When the band of the Si-O stretch of OH bonded to Si (mixed with the bend of OH bonded to Si; the lower in wavenumber of 2 such; one mode per cell) at the reacting site after the step O-H* + Si(nPr)Cl3 → O-Si(nPr)Cl2* + HCl on amorphous SiO2 with 4.1 OH per nm² (1.5 nm² cell) is calculated with r2SCAN+rVV10 (remark: not checked against measurements; one small patch, and a learned potential made the glass; the product may have lower forms), the out-of-plane IR intensity per cell is 46 km/mol.